crystal; symmetry; system; theory; remark; result; lab value
HfPd2; I4/mmm; +2.4% biaxial strain parallel to (001), zero out-of-plane strain; PBE; -; "near-Fermi-level density of states (DOS, window half-width ≈ 0.2 eV) 0.606 states/eV per atom; ⟨vF⟩ 4.203 10⁵ m/s; strain energy per atom 19.19 meV atom⁻¹; mean in-plane stress σ∥ (positive = tensile) 7.628 GPa"; -
GaAl2N3; P3m1; ordered P3m1 structure with 17% unlike-atom pairs; PET-OMat-S (machine-learned potential); -; energy relative to the P63mc ordering -0.370 meV atom⁻¹; -
Pb2ZnSeTe2; P-3m1; -; PBE; doubtful; near-Fermi-level density of states (DOS, window half-width ≈ 0.2 eV) 0.031 states/eV per atom; -
rock-salt SnTe; Fm-3m; -; rVV10; doubtful: the cell's symmetry or starting geometry may have kept it from a lower structure; incompressibility 41 GPa; bulk modulus 43.3 GPa (cubic, single crystal, 250 K, from single-crystal elastic constants)